DFT results

With LAK ΔSCF on r²SCAN geometries, we obtain for a Zn atom (neighbours O at 1.94, 2.00 and 2.00 Å; H at 1.61 Å; nearest metal Ga at 2.81 Å; 1.61 Å from the defect) at an O vacancy holding one H (charge -1; as H on metal; the missing O was bonded to 1 In, 1 Ga and 1 Zn; nearest metals In at 1.6 Å, Ga at 1.7 Å, Zn at 2.5 Å, Zn at 2.7 Å and Ga at 3.7 Å) in amorphous InGaZnO₄ (remark: not checked against measurements; a learned potential made the glass; metals trap two of the electrons, and in HSE06 such forms are almost never as stable as charge +1; without the cell's charged background, about 0.2 eV higher per unit of positive charge) a core-level Zn 2p binding-energy shift (relative to its element's mean in the defect-free film) of 0.24 eV.
Calculations on a Zn atom (neighbours O at 1.92, 2.00, 2.01 and 2.02 Å; nearest metal Zn at 2.86 Å; 3.33 Å from the defect) at an O vacancy (charge +2; the missing O was bonded to 1 In, 1 Ga and 1 Zn; nearest metals Zn at 2.4 Å, Ga at 2.7 Å, In at 2.8 Å, Zn at 3.2 Å and Zn at 3.3 Å) in amorphous In-Ga-Zn oxide (In:Ga:Zn = 5:1:6) with HSE06 ΔSCF on r²SCAN geometries (remark: not checked against measurements; a learned potential made the glass; without the cell's charged background, about 0.2 eV higher per unit of positive charge) yield a core-level Zn 2p binding-energy shift (relative to its element's mean in the defect-free film) of -0.32 eV.
Calculations on the nearest metal to an H on metal at an O vacancy holding two H (charge +2) in amorphous InZnO_x (In/Zn = 1/3) with r²SCAN ΔSCF (remark: not checked against measurements; a learned potential made the glass; without the cell's charged background, about 0.2 eV higher per unit of positive charge) yield a core-level Zn 2p binding-energy shift (relative to its element's mean in the defect-free film, mean over 4 sites where that is Zn) of 0.49 eV, a core-level Zn 2p binding-energy shift (relative to its element's mean in the defect-free film, lowest of 4 sites where that is Zn) of 0.25 eV and a core-level Zn 2p binding-energy shift (relative to its element's mean in the defect-free film, highest of 4 sites where that is Zn) of 0.91 eV.
Calculations on a Zn atom (neighbours O at 1.92, 1.96, 2.00 and 2.27 Å; nearest metal Zn at 2.83 Å) in amorphous In-Ga-Zn oxide (In:Ga:Zn = 1:3:6) (defect-free, quenched sample 1) with HSE06 ΔSCF on r²SCAN geometries (remark: not checked against measurements; a learned potential made the glass) yield a core-level Zn 2p binding-energy shift (relative to its element's mean in the defect-free film) of 0.62 eV.
With r²SCAN ΔSCF, we obtain for a Zn atom (neighbours O at 1.92, 1.96, 1.97 and 2.08 Å; nearest metal In at 2.89 Å; 2.33 Å from the defect) at interstitial H (charge +1; as a hydroxyl; nearest metals Zn at 2.3 Å, Zn at 2.4 Å, Zn at 2.5 Å, Zn at 2.6 Å and In at 2.7 Å) in In-Ga-Zn oxide (amorphous, 1:1:4 metal atomic ratio) (remark: not checked against measurements; a learned potential made the glass; without the cell's charged background, about 0.2 eV higher per unit of positive charge) a core-level Zn 2p binding-energy shift (relative to its element's mean in the defect-free film) of 0.17 eV.
Calculations on a Zn atom (with a share of the trapped electrons; neighbours O at 1.96 and 1.96 Å; nearest metal Zn at 2.47 Å; 1.36 Å from the defect) at an O vacancy (charge 0; the missing O was bonded to 4 Zn; nearest metals Zn at 1.4 Å, Zn at 1.7 Å, Zn at 2.1 Å, Zn at 2.5 Å and Zn at 3.6 Å) in amorphous In-Zn oxide (In:Zn = 1:5) with LAK ΔSCF on r²SCAN geometries (remark: not checked against measurements; a learned potential made the glass) yield a core-level Zn 2p binding-energy shift (relative to its element's mean in the defect-free film) of 0.73 eV.
Calculations on a Zn atom (neighbours O at 1.88, 2.02 and 2.27 Å; H at 1.57 Å; nearest metal Zn at 3.11 Å; 1.57 Å from the defect) at an O vacancy holding two H (charge 0; as two H on metals; the missing O was bonded to 1 Ga and 3 Zn; nearest metals Ga at 1.8 Å, Zn at 2.0 Å, Zn at 2.2 Å, Zn at 2.2 Å and Ga at 3.0 Å) in In-Ga-Zn oxide (amorphous, 1:3:2 metal atomic ratio) with r²SCAN ΔSCF (remark: not checked against measurements; a learned potential made the glass) yield a core-level Zn 2p binding-energy shift (relative to its element's mean in the defect-free film) of 0.23 eV.
With LAK ΔSCF on r²SCAN geometries, we obtain for a Zn atom (with a share of the trapped electrons; neighbours O at 1.94 and 2.04 Å; nearest metal Zn at 2.33 Å; 2.61 Å from the defect) at interstitial H (charge -1; as a hydroxyl; nearest metals Zn at 2.4 Å, Zn at 2.5 Å, Zn at 2.6 Å, Zn at 2.8 Å and Ga at 2.8 Å) in amorphous Ga-Zn oxide (Ga:Zn = 2:1) (remark: not checked against measurements; a learned potential made the glass; metals trap two of the electrons, and in HSE06 such forms are almost never as stable as charge +1; includes a lasting rearrangement of the glass; without the cell's charged background, about 0.2 eV higher per unit of positive charge) a core-level Zn 2p binding-energy shift (relative to its element's mean in the defect-free film) of -0.32 eV.